Simulation summary

When the a-SiO1.22N0.52–4H-SiC interface is calculated with dielectric-dependent PBE0 (remark: a learned potential made the glass), the calculated insulator band gap is 6.58 eV. When the a-Al0.5Ba0.5O1.07N0.12–GaN interface is calculated with dielectric-dependent PBE0 (remark: a learned potential made the glass), the calculated insulator band gap is 4.43 eV. We ran dielectric-dependent PBE0 on the a-Hf2Ta2O9–GaN interface (remark: a learned potential made the glass) and found that its calculated insulator band gap is 5.88 eV. When the a-AlO1.09N0.27–4H-SiC interface is calculated with dielectric-dependent PBE0 (remark: a learned potential made the glass), the calculated insulator band gap is 5.93 eV. When the a-LaPO4–4H-SiC interface is calculated with dielectric-dependent PBE0 (remark: a learned potential made the glass), the calculated insulator band gap is 7.50 eV. We ran dielectric-dependent PBE0 on the a-B2Ti2O7–GaN interface (remark: a learned potential made the glass) and found that its calculated insulator band gap is 6.17 eV. We ran dielectric-dependent PBE0 on the a-Al0.9Si0.1O0.34N0.8–4H-SiC interface (remark: a learned potential made the glass) and found that its calculated insulator band gap is 4.52 eV. When amorphous Al1O0.6N0.6 on 4H-SiC is calculated with dielectric-dependent PBE0 (remark: a learned potential made the glass), the calculated insulator band gap is 4.70 eV. When amorphous Al0.8P0.2O1.7 on GaN is calculated with dielectric-dependent PBE0 (remark: a learned potential made the glass), the calculated insulator band gap is 8.12 eV. We ran dielectric-dependent PBE0 on the a-Si0.5Y0.5O1.07N0.46–4H-SiC interface (remark: a learned potential made the glass) and found that its calculated insulator band gap is 5.30 eV. We ran dielectric-dependent PBE0 on the a-Be2Ta2O7–GaN interface (remark: a learned potential made the glass) and found that its calculated insulator band gap is 6.20 eV. We ran dielectric-dependent PBE0 on amorphous Al0.5Si0.5O1.07N0.46 on 4H-SiC (remark: a learned potential made the glass) and found that its calculated insulator band gap is 6.42 eV.